monoclinic HfSnGe<sub>4</sub>Si<sub>2</sub>O<sub>16</sub> [Cm, no. 8], -2% (100) biaxial strain by PET-OMAD-S (machine-learned potential) -> E<sub>strained</sub> − E<sub>unstrained</sub> 12.65 meV per atom, average of the two in-plane principal stresses (tension taken as positive) -10.71 GPa
3R-MoS2 [R3m], +2.25% biaxial strain in the (0001) plane, other dimensions held by MACE-MPA-0+D3(BJ) (machine-learned potential) -> E<sub>strained</sub> − E<sub>unstrained</sub> 19.87 meV per atom, average of the two in-plane principal stresses (tension taken as positive) 7.545 GPa